Computed values

[MS1] As1 Nb1 Sb3 Ta3 in Cm, no. 8 (remark: doubtful: it includes the strain energy of another functional's geometry): heat of formation = -0.17 eV atom⁻¹
[HSE06 hybrid DFT] Pd5 Pt1 in P4/mmm, no. 123: heat of formation = -0.01 eV atom⁻¹